1. tetragonal Au5Cu3(110) (P4/mmm, tetragonal), d_slab = 6.0 Å: MACE-MPA-0 (machine-learned potential) surface energy 0.97 J/m²
2. pyrochlore calcium pyroniobate, Cu_Nb center, substituted fraction x = 1/8: DFT-PBEsol (remark: doubtful: the moment doesn't fit the electron count, so bands are partly filled on this k-mesh) net spin moment of the cell 0.708 μB, largest spin moment on one atom 0.192 μB
3. monoclinic Pd4Cu3Sn2 (C2/m, monoclinic): DFT-HSE06 density of states within about 0.4 eV of the Fermi level 0.241 states/eV per atom
4. orthorhombic La2AlSi (Pmc21, orthorhombic), Pb_Si center, substituted fraction x = 1/8: DFT (LDA) density of states within about 0.4 eV of the Fermi level 0.910 states/eV per atom
5. rhombohedral Hf2Zr2Ti3N7 (R3m, rhombohedral), O_N center (site 2 of 7), 4.76% O-doped: DFT-r2SCAN density of states within about 0.4 eV of the Fermi level 0.368 states/eV per atom
6. RhCo (P4mm), (110) surface, 7.4 Å film: DFT-PBEsol work function 5.02 eV
7. Rb2LiCrBr6 (P-3m1): DFT (LDA) net moment 0.30 μB per atom
8. tetragonal SrAgIn2Sn (I4mm, tetragonal): DFT-r2SCAN density of states within about 0.2 eV of the Fermi level 0.202 states/eV per atom